{"formula": "originally bare monoclinic HfO2(-111) to which HCl has been added at 10.7 per nm²", "case": "recoil ejection of HCl from the surface, single-trajectory MD, 0.4301 eV outward-normal recoil of the intact HCl, which has no covalent bonds to the surface and its Cl 2.95 Å below the highest atom, 1.31 nm² cell, 0 K", "xc": "r2SCAN molecular dynamics", "remark": "may be off, as the trajectory didn't conserve energy well", "greatest force pulling the HCl back [eV/Å]": 0.12, "rise of the HCl at the greatest force [Å]": 0.60, "angle of its flight from the normal (as the HCl comes clear) [degrees]": 29, "kinetic energy of its lateral motion (as the HCl comes clear) [eV]": 0.04, "kinetic energy of its rotation and vibration (as the HCl comes clear) [eV]": 0.00, "kinetic energy of the slab (as the HCl comes clear) [eV]": 0.01}